Crystal  Case  Theory  Remark  Orders of magnitude in uptake-rate ratio, TiN(100) over HfO2, at 250 °C
pristine TiN(100) against an amorphous HfO2 surface carrying 6.7 OH groups per nm²  initial uptake of MoO2Cl2 after the inhibitor (dimethylamino)trimethylsilane (100 Pa; a full layer wherever it stays), precursor at 10 Pa  transition-state theory on optB88-vdW//r²SCAN+rVV10 (no better than guessing on published processes)  r2SCAN+rVV10 missed its lab check on sticking probabilities; first steps on ideal surfaces, not a film's selectivity; one patch of a glass that a learned potential made; this approach missed its lab check on selectivity  2.3